With DFT-r2SCAN, we obtain for a (0 0 1)-oriented surface of CaNb2O6 [C2/m, No. 12] (outermost layer O, subsurface Nb, O and O) a surface energy per unit area of 1.17 J/m2. With DFT-r2SCAN, we obtain for a (1 0 1)-oriented surface of YbSb2S4 [Pnma, No. 62] (outermost layer S, subsurface Sb) a surface energy per unit area of 0.16 J/m2. Calculations on a (1 1 0)-oriented surface of cubic perovskite KMnF3 (outermost layer a half-occupied layer of F, subsurface KMnF) with r²SCAN+U yield a surface energy per unit area of 0.58 J/m2. With DFT-r2SCAN, we obtain for a (0 0 1)-oriented surface of NbNiB2 [Pnma, No. 62] (outermost layer B, subsurface Nb) a surface energy per unit area of 2.87 J/m2. Calculations on a (1 0 0)-oriented surface of ErNiSn [Pnma, No. 62] (outermost layer Er, subsurface NiSn) with DFT-r2SCAN yield a surface energy per unit area of 1.42 J/m2. Calculations on a (1 0 1)-oriented surface of La3Cu4P4O2 [I4/mmm, No. 139] (outermost layer P, subsurface Cu and La) with DFT-r2SCAN yield a surface energy per unit area of 1.06 J/m2. With DFT-r2SCAN, we obtain for the (010) surface of SrIr [Cmcm] (ending in Sr over Ir) a surface energy per unit area of 0.52 J/m2. Calculations on a (0 0 1)-oriented surface of La2Cu2P3 [C2/m, No. 12] (outermost layer La, subsurface P) with DFT-r2SCAN yield a surface energy per unit area of 0.90 J/m2. With DFT-r2SCAN, we obtain for a (1 0 1)-oriented surface of ErRh3Si2 [Imma, No. 74] (outermost layer a half-occupied layer of Rh, subsurface 2 Si) a surface energy per unit area of 1.92 J/m2. With DFT-r2SCAN, we obtain for a (1 1 1)-oriented surface of Sr(NO3)2 [Pa-3, No. 205] (outermost layer 3 O, subsurface 3 O and 3 N) a surface energy per unit area of 0.26 J/m2. Calculations on the (10-11) surface of SrZn2As2 [P-3m1] (ending in Zn over As) with DFT-r2SCAN yield a surface energy per unit area of 0.43 J/m2. With r²SCAN+rVV10, we obtain for the (100) surface of La2S3 [Pnma] (ending in S over S and LaS) a surface energy per unit area of 0.66 J/m2.